At the SCAN level, ZrTiSe$_3$Te (space group Cm) shows a DOS within ~0.2 eV of E$_F$ of 0.185 states/eV per atom.
At the DFT (PBEsol) level, La$_2$NAs (space group P4/nmm) shows a DOS within ~0.2 eV of E$_F$ of 0.158 states/eV per atom.
At the DFT (r2SCAN) level, TiV$_2$CrN$_4$ (space group R3m) (fixed TiNb$_2$CrN$_4$ cell) shows a DOS within ~0.2 eV of E$_F$ of 0.644 states/eV per atom, a spin polarization near the Fermi level of 43.39 % and a largest atomic spin magnetic moment of 2.781 Bohr magnetons.
According to hybrid DFT (HSE06), Mg2AgAl (space group P63/mmc) has a DOS within ~0.2 eV of E$_F$ of 0.222 states/eV per atom.
According to DFT (PBEsol), TiFeRhGe (space group F$\bar{4}$3m) has a DOS within ~0.2 eV of E$_F$ of 0.553 states/eV per atom, an average Fermi velocity of 2.088 10⁵ m/s, a spin polarization near the Fermi level of 96.95 %, a G$_H$ of 29.39 GPa, a Young's modulus (Voigt–Reuss–Hill average) of 84.38 GPa and an elastic stiffness c11 of 220.6 GPa.
At the SCAN level, ordered Mg$_{0.5}$Zn$_{0.5}$Se (space group P4/mmm) shows a DOS within ~0.2 eV of E$_F$ of 0.237 states/eV per atom and an average Fermi velocity of 2.864 10⁵ m/s.
At the hybrid DFT (HSE06) level, TaVGe (space group Imma) (uniaxially strained by -2.4% along [100]) shows a DOS within ~0.2 eV of E$_F$ of 0.416 states/eV per atom, an E$_{strained}$ − E$_{unstrained}$ of 8.758 meV/atom and a uniaxial stress σ (positive in tension) of -7.561 GPa.
At the DFT (r2SCAN) level, Ag$_3$Co$_3$Al (space group R3m) (in the ferromagnetic phase) shows a DOS within ~0.2 eV of E$_F$ of 0.588 states/eV per atom, a spin polarization near the Fermi level of -52.03 % and a largest atomic spin magnetic moment of 2.057 Bohr magnetons.
At the DFT (r2SCAN) level, Ta3W2Ni (space group Cmmm) shows a DOS within ~0.2 eV of E$_F$ of 0.848 states/eV per atom.
At the DFT (r2SCAN) level, UMn$_2$ (space group Imma) shows a DOS within ~0.2 eV of E$_F$ of 1.481 states/eV per atom.
At the DFT (PBEsol) level, PtCu$_3$ (space group P4/nmm) ((001) biaxial strain, ε$_∥$ = +2.4%, ε$_⊥$ = 0) shows a DOS within ~0.2 eV of E$_F$ of 0.534 states/eV per atom and a mean biaxial stress (tension positive) of 8.739 GPa.
According to DFT (r2SCAN), Zr$_5$Ru$_4$In (space group P4/mmm) (uniaxially strained by -1.2% along [100]) (remark: doubtful) has a DOS within ~0.2 eV of E$_F$ of 0.365 states/eV per atom.